Calculated properties

amorphous In-Zn-O with In:Zn = 1:1, O vacancy with one H 2.7 Å away (charge 0; as H on metal; the missing O was bonded to 2 In and 1 Zn; the metals nearest to the vacant site are In at 1.7 Å, Zn at 2.1 Å, In at 2.2 Å, In at 3.1 Å and Zn at 3.7 Å) by HSE06 on r²SCAN geometries (remark: not checked against measurements; a learned potential made the glass; this form is never the stable one in HSE06) -> standard deviation of the complete electron paramagnetic resonance line shape from hyperfine coupling to indium, gallium and hydrogen nuclei 239.3 mT, rms width of the whole ESR spectrum from In, Ga and H hyperfine coupling with the dominant nucleus omitted 7.4 mT, participation ratio (PR) of the spin density as a fraction of a roughly 160-atom cell 0.036
aqueous-phase Si-N cleavage by HF + H₃PO₄ in Si(OH)₂F-NHSiH₃ (SiN cluster model), reactants plus 3 explicit H2O, preformed etchant complex conc. 1 M, associative mechanism by ωB97M-V/C-PCM//B3LYP-D4 (remark: this method missed its lab check) -> G_rel of the reactant complex (RC) at 25 °C, with the infinitely separated reactants set to zero 20.7 kJ/mol, relative Gibbs energy of TS1 (Si-O formation, 25 °C, separated reactants taken as zero) 57.6 kJ/mol, free-energy difference at 25 °C (first intermediate, an adduct, minus separated reactants) 10.7 kJ/mol, relative Gibbs energy of TS2 (Si-F formation and H transfer, 25 °C, separated reactants = 0) 54.5 kJ/mol, ΔG(separated reactants → adduct Int2) at 25 °C -11.5 kJ/mol, G(TS3, Si-O breaking) − ΣG(isolated reactants) at 25 °C 11.6 kJ/mol